First-principles data

Crystal	Case	Method	Remark	κ_lat at 300 K with boundary scattering (L = 20 nm) [W m⁻¹ K⁻¹]	κ_lat at 300 K with boundary scattering (L = 100 nm) [W m⁻¹ K⁻¹]	κ_lat at 300 K with boundary scattering (L = 1000 nm) [W m⁻¹ K⁻¹]
4H-carborundum	Li dopant on a C site (LiC), 4H, C(k) site, q = +3, off-center Li (vacancy-interstitial-like), no phonon-carrier scattering, n_def = 1×10²⁰ cm⁻³, orientational average	r2SCAN + T-matrix and Boltzmann transport	this method missed its lab check on dopants that give free carriers; the defect's scattering is probably a little low	23.2	46.1	76.7